- YInN2 (R-3m), O_i^{×} center, 28-atom cell, from the pure elements: PBE (remark: doubtful: it includes the strain energy of another functional's geometry) formation energy E_f 0.58 eV
- YSeH (P-6m2), neutral Se vacancy, 24-atom cell, from the pure elements: PET-OMat-S (machine-learned potential) formation energy E_f 4.21 eV